DFT results

r²SCAN run on a regular As-As bond with added 2 F near the interface of Al2O3 on As-terminated In0.5Ga0.5As(001), 1.2 Å into the In0.5Ga0.5As from interface 2, the lower As-terminated (001) face of In0.5Ga0.5As against Al2O3 (remark: one site in one model; one charge is only metastable; the passivant doesn't stay bonded at the defect; includes a wider rearrangement of the stack; the same calculation in HSE06 missed its lab check) finished: 0/-1 CTL relative to the In₀.₅Ga₀.₅As VBM = -0.21 eV